Computed values

Task: estimate the r²SCAN result for Na3AgGe (Cmcm).
Answer: V_zz(Ag) -17.9 ×10²¹ V/m², quadrupole asymmetry parameter for silver 0.32, V_zz(Ge) -1.53 ×10²¹ V/m², quadrupole asymmetry parameter for germanium 0.35, modulus of the germanium nuclear quadrupole coupling e²Qq/h 7.24 MHz and frequency of the uppermost Ge NQR line 1.19 MHz

Task: estimate the HSE result for Cr2SiO6 (Pnnm).
Answer: max abs(m) in Cr atomic spheres 1.79 Bohr magnetons

Task: estimate the HSE result for CaZrGeO5 (P-1).
Answer: calculated lowest direct bandgap 5.68 eV and calculated fundamental gap including spin–orbit effects 5.67 eV

Q: What does r²SCAN give for Hf3Al2N (P4_132)?
A: The spin-orbit-corrected cohesive energy E_coh is 5.92 eV/atom.